(010)-oriented ZrSnO4 surface (#65)
functional: DFT-r2SCAN
surface energy per unit area: 1.3 J m⁻²

Nb2Pd3Se8 (#55)
functional: a fit to the RPA's screening (on r2SCAN's bands)
inverse range of the dielectric screening: 1.26 Å⁻¹

PaScTc2 (#225)
functional: DFT-r2SCAN
formation energy per atom: -0.4 eV atom⁻¹

Y15ScZr16O56 (R-3m)
functional: DFT-r2SCAN
magnetic moment: 0.0 Bohr magnetons per atom